First-principles data

Calculations on an N atom (bonded to 3 H, and to Zn of the surface; donating 2 H bonds to O) of intact adsorbed NH3 on hydroxyl-terminated wurtzite ZnO(0001) with bridging OH at a surface density of 5.6 nm⁻² (adsorbed at a surface density of 0.92 × 10¹⁴ per cm²) with r2SCAN ΔSCF on r2SCAN+rVV10 geometries (remark: the slab has an unscreened polarization field; the slab's own field lowers the top's lines by roughly 0.2 eV against the substrate's; a bond of the surface opens) yield an EB(N 1s) (adsorbate-free surface E_vac = 0, calibrated to one experimental line) of 402.69 eV.

Calculations on an O atom (bonded to 4 Zn; 2.77 Å from the defect) at an O vacancy holding one H (charge -1; as H on metal; the missing O was bonded to 1 Ga and 3 Zn; nearest metals Ga at 1.7 Å, Zn at 1.9 Å, Zn at 2.1 Å, Zn at 2.3 Å and Ga at 3.5 Å) in gallium zinc oxide (amorphous, 1 Ga per 2 Zn) with r²SCAN (remark: not checked against measurements; a learned potential made the glass; metals trap two of the electrons, and in HSE06 such forms are almost never as stable as charge +1; without the cell's charged background, about 0.2 eV higher per unit of positive charge; with the core hole its sign may differ) yield an O 1s XPS binding energy shift (initial-state approximation) referenced to the mean of all O sites in the defect-free film of -0.28 eV and an initial-state chemical shift of the O 1s XPS binding energy from the same atom's defect-free value of -0.05 eV.